Computed values

formula & system & functional & remark & ΔE$_{elec}$(triplet − singlet) [eV] \\
\hline
gaseous Ta(NMe2)3 & name: tris(dimethylamido)tantalum & r2SCAN-D4//ωB97X-D3(BJ) & - & 0.17 \\
gaseous TaCl3(NEtMe)⁻ & singlet, anion of: trichloro(ethylmethylamido)tantalum & B2GP-PLYP-D3(BJ)//ωB97X-D3(BJ) & a ground state's spin is unsure & 0.08 \\